Calculated properties

NiSnS in Pca21 was studied in r2SCAN, where its sunlight absorbed by an opaque piece equals 48 %, its daylight through a 10 nm film equals 18 %, its width of hyperbolic range equals 0.00 eV and its mean interband ε2 from 800 to 2500 nm equals 16. Ti2SbP in R3m was studied in r2SCAN, where its sunlight absorbed by an opaque piece equals 47 %, its daylight through a 10 nm film equals 26 %, its width of hyperbolic range equals 0.00 eV and its mean interband ε2 from 800 to 2500 nm equals 38. Within r²SCAN+rVV10, CuAsBr in R-3m is found to have a sunlight absorbed by an opaque piece of 71 %, a daylight through a 10 nm film of 56 %, a width of hyperbolic range of 0.00 eV and a mean interband ε2 from 800 to 2500 nm of 5.1. Within r²SCAN+U, RuNpBa2O6 in Fm-3m is found to have a sunlight absorbed by an opaque piece of 78 %, a daylight through a 10 nm film of 92 % and a mean interband ε2 from 800 to 2500 nm of 6.3. PdTa2Te5 in Cmcm was studied in r²SCAN+rVV10, where its sunlight absorbed by an opaque piece equals 59 %, its daylight through a 10 nm film equals 33 %, its width of hyperbolic range equals 0.00 eV and its mean interband ε2 from 800 to 2500 nm equals 14. Ga8As7N in F-43m was studied in r2SCAN, where its sunlight absorbed by an opaque piece equals 68 %, its daylight through a 10 nm film equals 57 % and its mean interband ε2 from 800 to 2500 nm equals 2.0. GaRuCrTi in F-43m was studied in r2SCAN, where its sunlight absorbed by an opaque piece equals 47 %, its daylight through a 10 nm film equals 19 % and its mean interband ε2 from 800 to 2500 nm equals 12. Ba3GeCl2 in Immm was studied in r²SCAN+rVV10, where its sunlight absorbed by an opaque piece equals 73 %, its daylight through a 10 nm film equals 59 %, its width of hyperbolic range equals 0.00 eV and its mean interband ε2 from 800 to 2500 nm equals 6.5. Within r2SCAN, Al3Mo in C2/m is found to have a sunlight absorbed by an opaque piece of 50 %, a daylight through a 10 nm film of 18 %, a width of hyperbolic range of 0.00 eV and a mean interband ε2 from 800 to 2500 nm of 12. SeBr2Cl3F6 in C2/m was studied in r²SCAN+rVV10, where its sunlight absorbed by an opaque piece equals 69 %, its daylight through a 10 nm film equals 79 %, its width of hyperbolic range equals 0.77 eV and its mean interband ε2 from 800 to 2500 nm equals 2.4. Ag2BrF2 in Immm was studied in r2SCAN, where its sunlight absorbed by an opaque piece equals 58 %, its daylight through a 10 nm film equals 88 %, its width of hyperbolic range equals 1.78 eV and its mean interband ε2 from 800 to 2500 nm equals 5.1. Within r2SCAN, SnGaSc4N in Cmcm is found to have a sunlight absorbed by an opaque piece of 50 %, a daylight through a 10 nm film of 32 %, a width of hyperbolic range of 0.00 eV and a mean interband ε2 from 800 to 2500 nm of 26. Within r2SCAN, SrFe2As2 (strontium iron arsenide) in I4/mmm is found to have a sunlight absorbed by an opaque piece of 55 %, a daylight through a 10 nm film of 28 % and a mean interband ε2 from 800 to 2500 nm of 9.7. Within r2SCAN, BiAgLi2 in F-43m is found to have a sunlight absorbed by an opaque piece of 55 %, a daylight through a 10 nm film of 35 % and a mean interband ε2 from 800 to 2500 nm of 18. Within r2SCAN, MoAs4 in C2/c is found to have a sunlight absorbed by an opaque piece of 54 %, a daylight through a 10 nm film of 26 %, a width of hyperbolic range of 0.00 eV and a mean interband ε2 from 800 to 2500 nm of 10. BiPdHo in F-43m was studied in r2SCAN, where its sunlight absorbed by an opaque piece equals 55 %, its daylight through a 10 nm film equals 23 % and its mean interband ε2 from 800 to 2500 nm equals 8.7. Within r²SCAN+rVV10, KInH in R-3m is found to have a sunlight absorbed by an opaque piece of 65 %, a daylight through a 10 nm film of 40 %, a width of hyperbolic range of 0.00 eV and a mean interband ε2 from 800 to 2500 nm of 7.0. Within r2SCAN, Cu2ZnSnSe3S in Cm is found to have a sunlight absorbed by an opaque piece of 72 %, a daylight through a 10 nm film of 62 %, a width of hyperbolic range of 0.00 eV and a mean interband ε2 from 800 to 2500 nm of 4.4. Within r2SCAN, IrSnAgS3 in Cmcm is found to have a sunlight absorbed by an opaque piece of 64 %, a daylight through a 10 nm film of 35 %, a width of hyperbolic range of 0.00 eV and a mean interband ε2 from 800 to 2500 nm of 5.8. Within r2SCAN, Sr2NiB10 in Pbam is found to have a sunlight absorbed by an opaque piece of 59 %, a daylight through a 10 nm film of 30 %, a width of hyperbolic range of 0.08 eV and a mean interband ε2 from 800 to 2500 nm of 6.0. Eu2Ge in Pnma was studied in r2SCAN, where its sunlight absorbed by an opaque piece equals 57 %, its daylight through a 10 nm film equals 28 %, its width of hyperbolic range equals 0.00 eV and its mean interband ε2 from 800 to 2500 nm equals 16. Within r2SCAN, GaY3C in Pm-3m is found to have a sunlight absorbed by an opaque piece of 54 %, a daylight through a 10 nm film of 27 % and a mean interband ε2 from 800 to 2500 nm of 17. Within r2SCAN, AlSr2LiSi2 in Ibam is found to have a sunlight absorbed by an opaque piece of 57 %, a daylight through a 10 nm film of 25 %, a width of hyperbolic range of 0.00 eV and a mean interband ε2 from 800 to 2500 nm of 5.7. Within r2SCAN, AuCaSb in P6_3mc is found to have a sunlight absorbed by an opaque piece of 52 %, a daylight through a 10 nm film of 14 %, a width of hyperbolic range of 0.00 eV and a mean interband ε2 from 800 to 2500 nm of 6.1. Within r²SCAN+rVV10, ZnRbSbTe3 in Cmcm is found to have a sunlight absorbed by an opaque piece of 59 %, a daylight through a 10 nm film of 31 %, a width of hyperbolic range of 0.00 eV and a mean interband ε2 from 800 to 2500 nm of 7.9. Zn3NpP3 in P6_3/mmc was studied in r2SCAN, where its sunlight absorbed by an opaque piece equals 64 %, its daylight through a 10 nm film equals 46 %, its width of hyperbolic range equals 0.00 eV and its mean interband ε2 from 800 to 2500 nm equals 7.6. Sr3Ag2Sb4 in C2/m was studied in r²SCAN+rVV10, where its sunlight absorbed by an opaque piece equals 53 %, its daylight through a 10 nm film equals 40 %, its width of hyperbolic range equals 0.00 eV and its mean interband ε2 from 800 to 2500 nm equals 25. Sn3TeSe2 in Immm was studied in r²SCAN+rVV10, where its sunlight absorbed by an opaque piece equals 37 %, its daylight through a 10 nm film equals 9 %, its width of hyperbolic range equals 0.00 eV and its mean interband ε2 from 800 to 2500 nm equals 30. Sn3La5P in P6_3/mcm was studied in r2SCAN, where its sunlight absorbed by an opaque piece equals 54 %, its daylight through a 10 nm film equals 28 %, its width of hyperbolic range equals 0.00 eV and its mean interband ε2 from 800 to 2500 nm equals 22. Within r²SCAN+rVV10, ScHCl in R-3m is found to have a sunlight absorbed by an opaque piece of 67 %, a daylight through a 10 nm film of 50 %, a width of hyperbolic range of 0.17 eV and a mean interband ε2 from 800 to 2500 nm of 6.6. In3AgAs2Te2 in P-4m2 was studied in r²SCAN+rVV10, where its sunlight absorbed by an opaque piece equals 67 %, its daylight through a 10 nm film equals 41 %, its width of hyperbolic range equals 0.00 eV and its mean interband ε2 from 800 to 2500 nm equals 2.8. Cu6Se2S in C2/m was studied in r2SCAN, where its sunlight absorbed by an opaque piece equals 62 %, its daylight through a 10 nm film equals 32 %, its width of hyperbolic range equals 0.00 eV and its mean interband ε2 from 800 to 2500 nm equals 5.2.